formula & system & functional & remark & formation energy (charge -1, Fermi level at VBM) [eV] & formation energy (E$_{F}$ = E$_{g}$/2) [eV] \\
\hline
orthorhombic lead zirconium oxide & Gd on the Zr site (GdZr), dopant-favourable growth limit, (Δμ_Gd, Δμ_Zr) = (-7.91, -9.04) eV with respect to the elements & r2SCAN with HSE06 band edges & the guest's 4f shell is frozen; not checked against measurements & 2.14 & 0.22 \\